Computed values

the reaction MoCl5* → MoCl4* + Cl* on Si-terminated Mo3Si(110) precovered with 5.9 CH3 per nm², 1.35 nm² cell; harmonic transition-state theory on RPBE//rev-vdW-DF2 (remark: the layer rearranges into a higher form than its reference, and a lower one may exist; may be too fast, as any rise to the separated fragments isn't counted); log10 of the reaction probability per collision from the gas (300 °C, if the layer doesn't block it) -19.1
reaction Cu(hfac)(vtms)* → Cu(CF3C(O)CC(CF3)O)(vtms)* + H* on Al-terminated θ-CuAl2(001) precovered with 15.9 Al per nm², 1.83 nm² cell, hfac: hexafluoroacetylacetonate, vtms: vinyltrimethylsilane, SiC5H12; harmonic transition-state theory on RPBE//rev-vdW-DF2 (remark: the barrier may be far too high, as the path may not begin at the reactant's lowest pose; may be too fast, as any rise to the separated fragments isn't counted); log10 of the reaction probability per collision from the gas (300 °C) -15.2